With transition-state theory on r2SCAN+rVV10 (no better than guessing on published processes), we obtain for the initial uptake of bis(ethylcyclopentadienyl)ruthenium after the inhibitor aniline (100 Pa; a full layer wherever it stays) on model native CuO_x surface (Cu2O(100), 5.6 bridge-bonded OH per nm²) relative to a model SiOCH surface (methylated amorphous SiO2, 2.8 Si-CH3 and 1.4 OH per nm²) (precursor at 10 Pa) (remark: this method missed its lab check on sticking probabilities; first steps on ideal surfaces, not a film's selectivity; one patch of a glass that a learned potential made; the slab may have a lower form; this approach missed its lab check on selectivity; uptake on SiOCH is rough; uptake on oxidised Cu is rough) a log10 of the uptake rate on oxidised Cu over that on SiOCH (250 °C) of -13.7 and a log10 of the uptake rate on oxidised Cu over that on SiOCH (350 °C) of -12.1.